| formula | symmetry | case | functional | remark | binding energy to the dislocation (positive if they attract, charge -1) [eV] | binding energy to the dislocation (positive if they attract, charge 0) [eV] |
|---|---|---|---|---|---|---|
| carborundum | P6₃mc | indium on the silicon sublattice at the Si core of a basal 90° Shockley partial, 4H polytype, Burgers vector 1/3⟨1-100⟩, line along ⟨11-20⟩, glide plane (0001), core structure: glide set, with the double-period reconstruction, one defect per 12.3 Å of line | r²SCAN | this method missed its lab check in Si | 1.22 | 1.64 |